Simulation summary

Pd3Pb2Te2 [Pmmn] was studied in r²SCAN, where its reflectance (450 nm) equals 51 %, its reflectance (550 nm) equals 47 %, its reflectance (633 nm) equals 48 % and its reflectance (650 nm) equals 48 %.
V<sub>6</sub>PdGa [Pm-3, #200] was studied in r²SCAN, where its plasma frequency equals 2.20 eV, its rms Fermi velocity equals 1.62 ×10⁵ m/s and its resistivity times mean free path equals 18.5 ×10⁻¹⁶ Ω m².
Mn<sub>5</sub>Rh<sub>3</sub> [Cmmm, #65] was studied in r²SCAN, where its states at the Fermi level per eV per atom of its element (Mn 3d) equals 0.21 and its states at the Fermi level per eV per atom of its element (Rh 4d) equals 0.48.
Within HSE06, SnH<sub>6</sub>C<sub>2</sub>OSF<sub>2</sub> [P-1, #2] is found to have a calculated least direct gap of 5.49 eV, a calculated band gap with spin-orbit coupling of 5.07 eV and a calculated least direct gap with spin-orbit coupling of 5.46 eV.